Calculated properties

## TeOBr2Cl2 in P1
HSE06 results
calculated minimum direct band gap: 2.97 eV